Task: estimate the PET-MAD-S 1.6 (machine-learned potential) result for intermetallic Ta₅Nb₄Ru (P4/mmm, #123).
Answer: K_0 140 GPa